Simulation summary

Q: What does CCSD(T)//ωB97X-D3(BJ) give for the process GaOI(g) + e⁻ → GaI(g) + O⁺(g) + 2e⁻ (remark: not checked against measurements)?
A: The 0 K thermochemical limit for the reaction is 16.84 eV.

Q: What does transition-state theory on CCSD(T)//PBE0-D3(BJ) give for the gas-phase reaction Hf(MeCp)(NMe2)3 → Hf(MeCp)H(NMe2)2 + MeN=CH2 (remark: not checked against measurements)?
A: The log10 k∞ (s⁻¹) at 200 °C is -9.2, the log10 k∞ (s⁻¹) at 300 °C is -5.4 and the log10 k∞ (s⁻¹) at 400 °C is -2.7.

Task: estimate the HSE06 on r2SCAN geometries result for heavily B-doped Si₃Ge (P-4m2) with 6.25% substitution on the Ge sublattice (7.5×10²⁰ cm⁻³) (ordered alloy, periodic array of neutral dopants, at the undoped r2SCAN lattice, no spin-orbit coupling) (remark: this method missed its lab check).
Answer: rigid-band optical effective mass of the undoped host along the c axis at the same hole density 0.347 m_0 and optical (conductivity) effective mass of holes normal to the c axis (undoped host, RBA, same carrier density) 0.349 m_0

Task: estimate the RPBE at r2SCAN's lattice result for C on Si's site next to interstitial Li in alpha-quartz SiO2 (P3221) (charge +1, C2 symmetry, local vibrational mode: the 3rd highest of 3, in a phonon gap) (remark: its lab check passed, but had no case like this).
Answer: harmonic frequency 906 cm-1

Q: What does PBEsol ΔSCF on r2SCAN+rVV10 geometries give for a C atom (in C3H9AlNO; bonded to 3 H and C; one of 2 alike) of the adsorbed product of the step N-AlMe(OiPr)* + NH3 → N-Al(NH2)(OiPr)* + CH4 (earlier: AlMe2(OiPr) monomer binds at N-H and loses Me as CH4) on AlN(101̄0) with one NH₂ on each surface Al atom and one H on each surface N atom (coverage 1.08 per nm²) (remark: not checked against measurements; the product may have lower forms)?
A: The C 1s core-level shift with respect to C bound to 3 H and one C in gas-phase dimethylaluminum isopropoxide (DMAI) is -1.01 eV.

Task: estimate the transition-state theory on r2SCAN+rVV10 result for the reaction C2H3O2* + H2 → AcOH + H* at a full inhibitor layer of acetic acid (bound by AcOH → C2H3O2* + ½ H2; 6.7 per nm²) on clean Cu(111) (1.48 nm² cell, gas at 10 Pa) (remark: this method missed its lab check on layers' densities and losses; other bonds change too).
Answer: E_a for desorption of the gaseous product (Arrhenius, 250 °C) 0.63 eV, log10 of the product desorption prefactor in s⁻¹ (250 °C) 17.5 and log10 k_des (k_des in s⁻¹) for the gaseous product at 250 °C 11.4

Task: estimate the r2SCAN on r2SCAN+rVV10 geometries result for a C atom (bonded to H, 2 C and Co, and to Ru of the surface) of intact adsorbed CoCp2 on (2×2)-O_hcp/Ru(0001) at θ_O = 0.25 (coverage 0.99 per nm²).
Answer: ground-state q_Bader(C) -0.18 e, Bader charge of C with the core hole (hole charge included) -1.15 e and ΔN_Bader of the adsorbate (core-hole state minus ground state, overestimates charge transfer) 0.92

Task: estimate the RPBE//rev-vdW-DF2 result for the reaction Ni(EtCp)2* + H* → Ni(EtCp)* + EtCpH* on Al/Ni-terminated NiAl(110) (EtCpH: 1-ethylcyclopentadiene) (remark: this method puts whole depositions too far uphill).
Answer: reaction energy with each species adsorbed separately -0.84 eV